Computed values

Within r²SCAN, Zr5Ru19P12 [P-62m] (no spin) is found to have an incompressibility of 250 GPa. Within r²SCAN, tetragonal Be1 Fe2 Ti3 [P4/mmm, No. 123] is found to have an incompressibility of 177 GPa. Within r²SCAN, hexagonal Al1 C3 Hf4 [P63/mmc, No. 194] is found to have an incompressibility of 178 GPa. Within r²SCAN, MgNi2O3 [P-3m1] is found to have an incompressibility of 199 GPa. orthorhombic Cd1 Cu2 S3 Si1 Te1 [Pmn21, No. 31] was studied in r²SCAN, where its incompressibility equals 72 GPa. Within r2SCAN+rVV10, Li5Hf3Se8 [R-3m] is found to have an incompressibility of 53 GPa. Within r²SCAN, monoclinic S1 Se3 Sn3 [P21/m, No. 11] is found to have an incompressibility of 26 GPa. Within r²SCAN, monoclinic As2 Fe1 Ti3 [P21/m, No. 11] is found to have an incompressibility of 148 GPa.